First-principles data

crystal & case & method & remark & E(+1/-1) − E_V in terms of the 4H-SiC valence band edge [eV] \\
\hline
N on C's site near the interface of nitrided SiO2 on the polar faces of 4H-SiC & 3.8 Å into 4H-SiC from interface 1, Si face (0001) of 4H-SiC against nitrided SiO2 & HISS & one site in one model; the same calculation in HSE06 missed its lab check & 3.67 \\